{"compound": "ordered WSe1.25Te0.75", "space_group": "Cm", "system": "+1.5% strain along [001], no Poisson relaxation", "method": "PBE+D3(BJ)", "mean distance to the nearest neighbour [Å]": 2.586, "shortest distance from Te to its first shell of neighbours [Å]": 2.718, "longest distance from Te to its first shell of neighbours [Å]": 2.735}
{"compound": "NiPdGeSi", "space_group": "Pm", "system": "+2% biaxial strain in the (100) plane, other dimensions held", "method": "PBEsol", "mean distance to the nearest neighbour [Å]": 2.396, "shortest distance from Ni to its first shell of neighbours [Å]": 2.409, "longest distance from Ni to its first shell of neighbours [Å]": 2.901}
{"compound": "mercurous bromide (HgBr)", "space_group": "I4/mmm", "system": "+1.6% strain along [100], no Poisson relaxation", "method": "r2SCAN+D3(BJ)", "mean distance to the nearest neighbour [Å]": 2.584, "shortest distance from Hg to its first shell of neighbours [Å]": 2.584, "longest distance from Hg to its first shell of neighbours [Å]": 2.593}
{"compound": "W2MoReS8", "space_group": "Imm2", "system": "-3.6% strain along [100], no Poisson relaxation", "method": "PBE+D3(BJ)", "mean distance to the nearest neighbour [Å]": 2.385, "shortest distance from W to its first shell of neighbours [Å]": 2.386, "longest distance from W to its first shell of neighbours [Å]": 2.413}